First-principles data

- Ti5NbRu6 (space group Immm): r²SCAN average interband ε₂ between 800 and 2500 nm 24
- rhombohedral IrSe8Ti3 (space group #166): r²SCAN+rVV10 average Ti Bader charge 1.69 e, average Ir Bader charge 0.23 e, average Se Bader charge -0.66 e
- monoclinic Hf3Mn8Sc (space group #8): r²SCAN C44 78.1 GPa, C55 78.4 GPa, C66 78.1 GPa, C15 9.9 GPa, C25 -3.8 GPa, C35 -0.2 GPa
- monoclinic Bi3MnO7 (space group #6): r²SCAN+U electron effective mass m* 1.20 m₀